Q: What does r2SCAN meta-GGA give for a (001) slab of Pd-Pb-Bi compound Pd2PbBi (Cm)?
A: The surface formation energy is 0.52 J/m².

Task: estimate the r2SCAN meta-GGA result for a (031) slab of Zr-Fe-Ir compound ZrFeIr (Imma).
Answer: surface formation energy 2.59 J/m²

Task: estimate the r2SCAN meta-GGA result for a (105) slab of CaPtGe2 (calcium platinum germanide) (Immm).
Answer: surface formation energy 0.89 J/m²

Q: What does r2SCAN meta-GGA give for a (100) slab of Hf-Ta-V compound HfTaV4 (F-43m)?
A: The surface formation energy is 2.49 J/m².

Task: estimate the r2SCAN meta-GGA result for a (11-2) slab of NaAg15Al16Te8Se24 (P1).
Answer: surface formation energy 0.42 J/m²

Task: estimate the r²SCAN+rVV10 result for the (212) surface of FeIn3 (P42/mnm).
Answer: surface formation energy 0.95 J/m²

Task: estimate the r2SCAN meta-GGA result for a (211) slab of Ti2MoGe2 (titanium molybdenum germanide) (P4/mbm).
Answer: surface formation energy 1.76 J/m²

Q: What does r2SCAN meta-GGA give for a (100) slab of Zr2AlSi (zirconium aluminum silicide) (Amm2)?
A: The surface formation energy is 1.96 J/m².

Q: What does r2SCAN meta-GGA give for the (001) surface of La3O3Se (C2/m) (remark: may be polar)?
A: The surface formation energy is 0.59 J/m².

Task: estimate the r2SCAN meta-GGA result for the (11-2) surface of TiIr4 (C2/m).
Answer: surface formation energy 2.38 J/m²

Task: estimate the r2SCAN meta-GGA result for a (11-20) slab of Ti-Ir-Al compound Ti3Ir3Al2 (R-3m) (remark: perhaps lowered by a distortion).
Answer: surface formation energy 1.32 J/m²

Task: estimate the r²SCAN+rVV10 result for a (110) slab of Hg8Cd3MnTe12 (mercury cadmium manganese telluride) (P1).
Answer: surface formation energy 0.35 J/m²

Task: estimate the r²SCAN+rVV10 result for a (11-23) slab of RbSbTe2 (R-3m).
Answer: surface formation energy 0.31 J/m²

Q: What does r2SCAN meta-GGA give for a (001) slab of Ca-Mg-Al compound CaMgAl (Imma)?
A: The surface formation energy is 0.85 J/m².

Task: estimate the r2SCAN meta-GGA result for a (111) slab of Ca8BiTa11O38 (calcium bismuth tantalum oxide) (P2) (remark: may be polar).
Answer: surface formation energy 1.05 J/m²

Task: estimate the r2SCAN meta-GGA result for the (100) surface of BiGa15N16 (Im-3m).
Answer: surface formation energy 0.82 J/m²

Q: What does r2SCAN meta-GGA give for a (103) slab of AgZn2AlSe4 (silver zinc aluminum selenide) (I-4)?
A: The surface formation energy is 0.47 J/m².

Q: What does r2SCAN meta-GGA give for a (201) slab of L10 MnGa?
A: The surface formation energy is 1.39 J/m².

Q: What does DFT (PBEsol) give for a (010) slab of Tb-Ir-Hg compound Tb2Ir2Hg (C2/c)?
A: The surface formation energy is 1.32 J/m².

Q: What does r²SCAN+rVV10 give for a (201) slab of La4AuTe3 (lanthanum gold telluride) (Cmmm)?
A: The surface formation energy is 0.67 J/m².

Q: What does r2SCAN meta-GGA give for a (311) slab of Ba2YbTaO6 (barium ytterbium tantalum oxide) (Fm-3m) (remark: may be polar)?
A: The surface formation energy is 1.36 J/m².

Q: What does r²SCAN+rVV10 give for a (001) slab of Al3AsTe3 (Cm)?
A: The surface formation energy is 0.49 J/m².

Q: What does r2SCAN meta-GGA give for a (111) slab of Ca7Cu16MoS16 (calcium copper molybdenum sulfide) (C2/m)?
A: The surface formation energy is 0.37 J/m².

Q: What does r2SCAN meta-GGA give for the (33-1) surface of Mg2CdSe3 (Cc)?
A: The surface formation energy is 0.48 J/m².